Simulation summary

Compound	Symmetry	Method	Result	lab value
BaEu2ZnO5	Pnma	HSE06+D3	spin moment of Eu 5.89 μB	-
cubic Eu	Im-3m, cubic	DFT-PBE	spin moment of Eu 7.07 μB	Eu (bcc, Im-3m): ordered moment = 5.9 μB (for Eu, helicoidal structure)
rock-salt EuTe	Fm-3m, cubic	revPBE+D3	spin moment of Eu 6.82 μB	ordered moment = 6.94 μB (NaCl type, for Eu, extrapolated to 0 K)
monoclinic EuK$_2$SiSe$_5$	P2$_1$/c, monoclinic	DFT (r2SCAN)	spin moment of Eu 6.85 μB	-
cubic EuB$_6$	Pm-3m, cubic	r2SCANh	spin moment of Eu 6.83 μB	-
tetragonal ZnEu$_2$Ge$_2$OS$_6$	P-42$_1$m, tetragonal	r2SCANh	spin moment of Eu 6.86 μB	-
orthorhombic CdEuGeSe$_4$	Ama2, orthorhombic	DFT (LDA)	spin moment of Eu 6.72 μB	-
tetragonal IrEuGe$_3$	I4mm, tetragonal	r2SCANh	spin moment of Eu 6.84 μB	-
EuRu₄Sb₁₂	Im3̄, no. 204	hybrid DFT (HSE06)	spin moment of Eu 6.97 μB	-
Eu3Sb4S9	Pnma	PBE+D3	spin moment of Eu 6.70 μB	-
hexagonal MgEu$_9$B$_{20}$O$_{41}$S$_2$	P6$_3$/m, hexagonal	revPBE+D3	spin moment of Eu 6.34 μB	-
orthorhombic EuLiPSe$_4$	Ama2, orthorhombic	DFT (r2SCAN)	spin moment of Eu 6.78 μB	-
zircon-type VEuO$_4$	-	HSEsol	spin moment of Eu 5.89 μB	-
Ba2EuSbO6	Fm-3m	DFT-PBE	spin moment of Eu 5.94 μB	-
orthorhombic EuF$_3$	Pnma, orthorhombic	PBE+D3	spin moment of Eu 5.93 μB	-
fluorite EuF$_2$	-	optB86b-vdW	spin moment of Eu 6.71 μB	-
tetragonal EuSe$_2$	I4/mcm, tetragonal	r2SCANh	spin moment of Eu 6.90 μB	-
EuWO4	I41/a	hybrid DFT (HSE06)	spin moment of Eu 6.81 μB; spin moment of W 0.01 μB	-
orthorhombic In$_2$Eu$_3$P$_4$	Pnnm, orthorhombic	rVV10	spin moment of Eu 6.71 μB	-
tetragonal EuLi$_2$GeS$_4$	I-42m, tetragonal	DFT (LDA)	spin moment of Eu 6.75 μB	-
orthorhombic MnEuO$_3$	Pnma, orthorhombic	PBE0	spin moment of Eu 5.88 μB; spin moment of Mn 3.29 μB	-
KEuPSe4	P21/m	DFT (r2SCAN)	spin moment of Eu 6.78 μB	-
monoclinic EuKSiS$_4$	P2$_1$, monoclinic	hybrid DFT (HSE06)	spin moment of Eu 6.15 μB	-
monoclinic Eu$_2$O$_6$S	C2/c, monoclinic	DFT-PBEsol	spin moment of Eu 5.99 μB; spin moment of O 0.22 μB	-
EuO	Fm-3m	revPBE+D3	spin moment of Eu 6.58 μB	ordered moment = 6.9 μB (rock salt, for Eu)
KEuGeS4	P21	revPBE+D3	spin moment of Eu 6.38 μB	-
orthorhombic Ga$_2$EuSe$_4$	Fddd, orthorhombic	r2SCAN+D3	spin moment of Eu 6.90 μB	-